DFT results

cadmium zinc sulfide (CdZnS₂) [I-42d, tetragonal] was studied in r2SCAN+rVV10, where its ΔHf equals -0.9 eV per atom.
Within HSE06 hybrid DFT, calcium orthogermanate [Fd-3m, cubic] is found to have a calculated energy band gap of 4.2 eV.
intermetallic HfTi₂Hg₄ [I4/mmm, tetragonal] was studied in r2SCAN meta-GGA, where its theoretical density equals 12.98 g/cm3, its decomposition energy (negative if stable) equals 32 meV atom⁻¹, its crystal binding energy relative to isolated atoms equals 2.59 eV per atom and its DOS at the Fermi level equals 0.61 per eV per atom.
The (010) surface of InNbO4 [P2/c] was studied in HSE06, as a correction to r2SCAN+rVV10, where its HSE06 ionization potential equals 7.94 eV.
Cs2NaGdHF5 [I4mm] was studied in HSE06 hybrid DFT, where its calculated lowest direct bandgap equals 5.75 eV.
The (101) surface of Hf(CN2)2 [P42/mnm] was studied in r2SCAN meta-GGA, where its surface energy γ equals 0.4 J/m^2.
Within r2SCAN+rVV10, gold(II) sulfate [Pbca, orthorhombic] is found to have a position of the hole polaron level relative to the valence band edge of 0.73 eV and a hole self-trapping energy of 0.23 eV.
Within HSE06 hybrid DFT, rhombohedral Ba₂BiSbO₆ is found to have a calculated energy band gap of 2.9 eV.
The (111) surface of intermetallic TaNbRe₂ [Fm-3m, cubic] was studied in DFT (PBEsol), where its surface energy γ equals 3.6 J/m^2.
The (001) surface of barium tin ruthenium oxide (Ba₃Sn₂RuO₉) [P4/mmm, tetragonal] was studied in r2SCAN meta-GGA, where its surface energy γ equals 1.1 J/m^2.
Within r2SCAN+rVV10, intermetallic Ni₄IrCu₉Ga₂ [Cmmm, orthorhombic] is found to have a net spin moment of 0.0 μ_B/atom.
Mg₂InPSe₂ [Imm2, orthorhombic] was studied in r2SCAN+rVV10, where its average volume per atom equals 26 Å3/atom.
Within r2SCAN meta-GGA, the (100) surface of Ac3Se4 [I-43d] is found to have a surface energy γ of 0.6 J/m^2.
NaCdInI₂Br₂ [Pnma, orthorhombic] was studied in r2SCAN meta-GGA, where its bulk modulus equals 10 GPa.
Within r2SCAN meta-GGA, NdCo2Al [Pmma] is found to have a ΔHf of -0.2 eV per atom.
Within r2SCAN meta-GGA, Cu at an interstitial site (Cuᵢ) in MoTeO₆ [P-1, triclinic] is found to have a volume change on inserting one Cu atom of 18.5 Å3 and a difference in total cell magnetic moment (with minus without one interstitial Cu atom) of 0.00 μ_B.
Within r2SCAN meta-GGA, zirconium iron silicide (ZrFe₂Si₂) [I4/mmm, tetragonal] is found to have an elastic shear modulus of 82 GPa and a modulus of elasticity in tension of 210 GPa.
The (120) surface of intermetallic Pd₄InAl [Pmn2₁, orthorhombic] was studied in RPBE (remark: on (120), C next to Pd, O to Al and In), where its DFT-RPBE energy of side-by-side CO₂ dissociation products equals 0.03 eV.
Within HSE06 hybrid DFT, RaB₂O₄ [C2/m, monoclinic] is found to have a calculated lowest direct bandgap of 6.68 eV.
Within r2SCANh, barium palladium hafnium oxide (Ba₃PdHf₂O₉) [P-3m1, trigonal] is found to have a net spin moment of 0.0 μ_B/atom.
Within HSE06 hybrid DFT, Lu2Mo3O12 [Pbcn] is found to have a calculated energy band gap of 5.5 eV.
Within r2SCAN meta-GGA, magnesium aluminate [I4₁/amd, tetragonal] is found to have a ΔHf of -3.2 eV per atom. When MgAl2O4 (spinel, Fd-3m) is measured, the formation enthalpy is -2299.3 kJ/mol (298 K).
Within B3LYP, PrCu₁₆Zn₇AlGe₇S₃₂ [Cm, monoclinic] (remark: 4f levels left out) is found to have a calculated energy band gap of 1.6 eV.
Within r2SCAN meta-GGA, ZrSnSe [P4/nmm] is found to have a net spin moment of 0.0 μ_B/atom.
Within r2SCAN meta-GGA, titanium silicide (Ti₃Si) [Cmcm, orthorhombic] (nonmagnetic calculation) is found to have an average volume per atom of 15 Å3/atom.
A neutral Ge vacancy defect (VGe) in CaMg₁₅Ge₁₆AsN₃₁ [P1, triclinic] was studied in r2SCAN meta-GGA, where its change in net spin moment caused by a single vacancy equals 0.00 μ_B.
Within r2SCAN+rVV10, the (112) surface of barium copper nitride (BaCuN) [P4₂/mmc, tetragonal] is found to have a surface energy γ of 0.8 J/m^2.
Within r2SCAN meta-GGA, Ba3Ru2O7 [I4/mmm] (remark: the magnetic order is undecided) is found to have a net spin moment of 0.3 μ_B/atom.
potassium titanium antimonide (KTi₃Sb₅) [P6/mmm, hexagonal] was studied in r2SCAN+rVV10, where its elastic shear modulus equals 10 GPa and its modulus of elasticity in tension equals 27 GPa.
intermetallic LaIr₂Ga₃ [Cmcm, orthorhombic] was studied in r2SCAN meta-GGA, where its minimum site-exchange energy of two unlike atoms equals 1.59 eV.
ZnBeTe2 [I-42d] was studied in HSE06 hybrid DFT, where its calculated lowest direct bandgap equals 2.87 eV and its bandgap calculated with spin–orbit coupling (SOC) equals 2.50 eV.
Within r2SCAN meta-GGA, Hf5Os8Ga5 [Cmmm] is found to have a calculated energy band gap of 0.0 eV.